DFT results

zinc-blende GaAs [F-43m], Be on Ga's site next to a vacancy of As, net spin 0 μB at charge 0 and 1 μB at charge -1, in a metastable form at charge 0 by r2SCAN (remark: one charge is never the lowest (negative U); such energies were too low in their lab check) => E_abs for electron photoemission to the conduction band from q = -1 (vertical) 0.48 eV, vertical emission energy for radiative hole capture at charge state -1 0.48 eV
4H-CSi, N-O pair (N_{C}–O_{C}), on the hexagonal site of C and the quasi-cubic site of C, net spin 0 μB at charge +1 and 1 μB at charge 0, in a metastable form at charge +1 by r2SCAN (remark: one charge is never the lowest (negative U); such energies were too low in their lab check) => E_abs for electron photoemission to the conduction band from q = 0 (vertical) 1.06 eV, vertical emission energy for radiative hole capture at charge state 0 1.55 eV
monoclinic HfO2 [P21/c], N on O's site next to a vacancy of O, on the O site with 4 Hf neighbours at a mean 2.20 Å and the O site with 4 Hf neighbours at a mean 2.20 Å, net spin 0 μB at charge -1 and 1 μB at charge -2, in a metastable form at charge -2 by r2SCAN (remark: the pair isn't bound at some charges; one charge would lose its carrier to a band; such energies were too low in their lab check) => E_abs for electron photoemission to the conduction band from q = -2 (vertical) 0.50 eV
GaN, S-H pair (S_{N}–H_{i}), net spin 0 μB at charge +2 and 1 μB at charge +1 by DD-r2SCAN (remark: one charge is never the lowest (negative U); the pair isn't bound at some charges; such values missed their lab check) => E_abs for electron photoemission to the conduction band from q = +1 (vertical) 1.52 eV, vertical emission energy for radiative hole capture at charge state +1 2.17 eV
MgO [Fm-3m], Re on Mg's site, net spin 1 μB at charge 0 and 0 μB at charge -1 by HSE06 (remark: such energies were too low in their lab check) => E_abs for electron photoemission to the conduction band from q = -1 (vertical) 2.21 eV, vertical emission energy for radiative hole capture at charge state -1 4.33 eV
β-N4Si3, B-Si pair (B_{Si}–Si_{N}), on the N site with 3 Si neighbours at a mean 1.73 Å, net spin 0 μB at charge 0 and 1 μB at charge -1 by r2SCAN (remark: the same atoms are lower as another defect; one charge is never the lowest (negative U); such energies were too low in their lab check) => E_abs for electron photoemission to the conduction band from q = -1 (vertical) 2.50 eV, vertical emission energy for radiative hole capture at charge state -1 2.49 eV, vertical optical ionization energy, hole to the valence band, initial charge state 0 4.98 eV
rutile TiO2 [P42/mnm], Fe on Ti's site, net spin 3 μB at charge +1 and 4 μB at charge 0 by HSE06 (remark: one charge is never the lowest (negative U); the spin is unsure; a lower electronic state was found; depends on the cell's size; the host also self-traps holes; such energies were too low in their lab check) => vertical optical ionization energy, hole to the valence band, initial charge state +1 1.65 eV
m-O2Zr, Cu substituting for Zr, net spin 2 μB at charge +1 and 1 μB at charge 0 by HSE06 (remark: the same atoms are lower as another defect; the host also self-traps holes; such energies were too low in their lab check) => vertical optical ionization energy, hole to the valence band, initial charge state +1 1.54 eV
tetragonal O3SrTi [I4/mcm], Re substituting for Ti, net spin 1 μB at charge +2 and 2 μB at charge +1 by r2SCAN (remark: depends on the cell's size; may include a distortion of the host itself; such energies were too low in their lab check) => E_abs for electron photoemission to the conduction band from q = +1 (vertical) 1.28 eV, vertical emission energy for radiative hole capture at charge state +1 1.02 eV
beta-Ga2O3 [C2/m], Rh on Ga's site, on the Ga site with 6 O neighbours at a mean 2.00 Å, net spin 2 μB at charge +2 and 1 μB at charge +1 by HSE06 (remark: the host also self-traps holes; such energies were too low in their lab check) => vertical optical ionization energy, hole to the valence band, initial charge state +2 1.05 eV
cubic O3Y2 [Ia-3], Si substituting for Y, on the Y site with 6 O neighbours at a mean 2.28 Å, net spin 0 μB at charge -1 and 1 μB at charge -2, in a metastable form at charge -1 by HISS (remark: it has rearranged away from the named sites; such values missed their lab check) => E_abs for electron photoemission to the conduction band from q = -2 (vertical) 2.09 eV
HfZrO4 [Pc], C on O's site, on the O site with 2 Hf + 2 Zr neighbours at a mean 2.19 Å, net spin 1 μB at charge +5 and 0 μB at charge +4 by r2SCAN (remark: it has rearranged away from the named sites; one charge is never the lowest (negative U); an unsure charge correction; a lower structure may be missing; the host also self-traps holes; such energies were too low in their lab check) => vertical optical ionization energy, hole to the valence band, initial charge state +5 2.53 eV
hexagonal La2O3, C substituting for La, net spin 0 μB at charge -1 and 1 μB at charge -2, in a metastable form at charge -1 by r2SCAN (remark: it has rearranged away from the named sites; one charge is never the lowest (negative U); the same atoms are lower as another defect; such energies were too low in their lab check) => E_abs for electron photoemission to the conduction band from q = -2 (vertical) 1.91 eV
BN [F-43m], C on B's site, net spin 1 μB at charge 0 and 0 μB at charge -1 by HSE06 (remark: one charge is never the lowest (negative U); such energies were too low in their lab check) => E_abs for electron photoemission to the conduction band from q = -1 (vertical) 3.95 eV, vertical emission energy for radiative hole capture at charge state -1 1.84 eV
zinc-blende GeSi [F-43m], H-O pair (H_{i}–O_{i}), an ordered alloy, net spin 0 μB at charge +1 and 1 μB at charge 0, in a metastable form at charge 0 by DD-r2SCAN (remark: one charge is never the lowest (negative U); depends on the cell's size; such values missed their lab check) => E_abs for electron photoemission to the conduction band from q = 0 (vertical) 0.09 eV, vertical emission energy for radiative hole capture at charge state 0 1.01 eV, vertical optical ionization energy, hole to the valence band, initial charge state +1 1.06 eV
alpha-Al2O3, Si substituting for Al, net spin 1 μB at charge -2 and 0 μB at charge -3 by HSE06 (remark: such energies were too low in their lab check) => E_abs for electron photoemission to the conduction band from q = -3 (vertical) 2.86 eV, vertical emission energy for radiative hole capture at charge state -3 5.25 eV